Calculations on Sc(C2H5)Cl2(ads) → Sc(C2H4)Cl2(ads) + H(ads) on Al3Sc(111) with mixed Al/Sc termination with harmonic transition-state theory on r2SCAN+rVV10//rev-vdW-DF2 (remark: the same calculation in rev-vdW-DF2 missed its lab check on barriers; the barrier may be too low, as DFT didn't follow the whole path) yield a log10 of the forward rate coefficient in s⁻¹ at 200 °C of 5.5, a log10 of the forward rate coefficient in s⁻¹ at 300 °C of 6.8, a log10 of the forward rate coefficient in s⁻¹ at 400 °C of 7.8 and a log10 of the reverse rate constant in s⁻¹ at 300 °C, per site at unit coverages of 8.0.
With harmonic transition-state theory on RPBE//rev-vdW-DF2, we obtain for the reaction Ru(dmpd)* → Ru(CH3C(CH2)CC(CH2)CH3)* + H* on Ru(10-11) (dmpd: 2,4-dimethylpentadienyl) a log10 of the forward rate coefficient in s⁻¹ at 200 °C of 5.3, a log10 of the forward rate coefficient in s⁻¹ at 300 °C of 6.7, a log10 of the forward rate coefficient in s⁻¹ at 400 °C of 7.7 and a log10 of the reverse rate constant in s⁻¹ at 300 °C, per site at unit coverages of 6.2.